Calculated properties

GeTe2F12 (Pnnm)
functional: HSE
electronic part of the relative permittivity (εel): 2.12
index of refraction: 1.46
birefringence magnitude: 0.090
reflectivity below the band gap: 0.034
electronic polarizability: 15.9 Å³ per formula unit